DFT results

r2SCAN predicts that BaPtZn₂Ge [I4mm] has a V/N of 21.2 A^3/atom.
SevenNet-l3i5 (machine-learned potential) predicts that TaCoGe [P4/nmm] has a lowest q = 0 optical phonon frequency ν_opt (minus sign if imaginary) of 74.00 cm^-1.